Q: What does PBE give for PdNiSTe (space group P3m1)?
A: The density is 7.577 g/cm³, the mean distance to the nearest neighbour is 2.540 Å, the lattice constant a is 3.842 Å, the lattice constant c is 5.567 Å and the mean distance from S to its 6 nearest neighbours is 2.593 Å.

Q: What does r2SCAN give for HfSnGeSiO8 (space group Cmm2) (SL with (m, n) = (1, 1))?
A: The density is 7.005 g/cm³, the mean distance to the nearest neighbour is 1.862 Å, the lattice constant a is 6.391 Å, the lattice constant b is 6.513 Å, the lattice constant c is 5.989 Å and the mean distance from Sn to its 6 nearest neighbours is 2.053 Å.

Task: estimate the PBE result for rhombohedral BiAlO3 (space group R3c).
Answer: volume 11.4 Å³ per atom

Task: estimate the PBEsol result for Hf2NbNiSi4 (space group Pm) (remark: doubtful: it includes the strain energy of another functional's geometry).
Answer: energy of formation -0.60 eV per atom

Q: What does PBEsol give for Pb2Si2CGe3 (space group Pmm2)?
A: The energy of formation is 0.37 eV per atom.

Task: estimate the PBEsol result for Zn4Se2TeS (space group Pm) (SL with (m, n) = (2, 2)).
Answer: volume 22.8 Å³ per atom

Q: What does PBE give for ordered NiSi0.25Ge0.75 (space group Pm)?
A: The volume is 13.3 Å³ per atom.

Q: What does PET-OMAD-S (machine-learned potential) give for Cs2CdPbBr6 (space group P4/mmm) (SL with (m, n) = (2, 2))?
A: The volume is 36.9 Å³ per atom.

Task: estimate the MACE-MPA-0 (machine-learned potential) result for SrSeS (space group Cmmm) (SL with (m, n) = (1, 1)).
Answer: energy of formation -1.28 eV per atom

Q: What does r2SCAN+D3(BJ) give for a sheet of BiSbSTe2?
A: The lattice constant a is 4.188 Å, the mean distance to the nearest neighbour is 2.925 Å and the height between the outermost atoms is 7.218 Å.

Q: What does PBEsol+D3(BJ) give for a sheet of BiSbTe3 (two layers, parallel, Te over Sb) (remark: doubtful)?
A: The ionization potential is 4.82 eV.

Task: estimate the PBE+D3(BJ) result for SnCl4 (space group P2/c).
Answer: mean electron mass 0.76 electron masses